Calculated properties

compound, space group, theory, MLIP-relaxed volume [Å^3/atom], MLIP formation energy (MLIP-relaxed structures) [eV per atom], ΔE_MLIP vs. competing phases (all phases MLIP-relaxed) [meV/atom]
monoclinic Hf2 N1 Ni5, #6, "the learned potential PET-OMATPES, at its own relaxed structure and not DFT's", 11.96, -0.680, 74